According to AM05, VBiSe4 [P-6m2] (+1% equibiaxial strain in (0001)) has a magnetic moment of 0.1 Bohr magnetons per atom.